Simulation summary

We ran DFT (PBEsol) on HfTaVN3 (space group P3m1, No. 156) and found that its density of electronic states g(E) within roughly 0.2 eV on either side of the Fermi level is 0.567 states/eV per atom.
When Zr4Pt2NiPd (space group Pm) (+1.6% biaxial strain in the (001) plane, other dimensions held) is calculated with r²SCAN-L, the density of electronic states g(E) within roughly 0.2 eV on either side of the Fermi level is 0.800 states/eV per atom.
When Mn2NiSn (space group P4/mmm, No. 123) is calculated with HISS (remark: doubtful: it relaxed to a cell whose proportions differ from the given one's by over 8%), the density of electronic states g(E) within roughly 0.2 eV on either side of the Fermi level is 0.236 states/eV per atom, the DOS spin polarization near EF is 4.14 % and the maximum site-projected spin moment is 4.487 Bohr magnetons.
We ran hybrid DFT (HSE06) on WAu3 (space group Pmmn, No. 59) (under uniaxial strain of -0.75% in the [010] direction) and found that its density of electronic states g(E) within roughly 0.2 eV on either side of the Fermi level is 0.796 states/eV per atom, its E(ε) − E(0) is 0.348 meV per atom and its uniaxial normal stress (compression negative) is -0.954 GPa.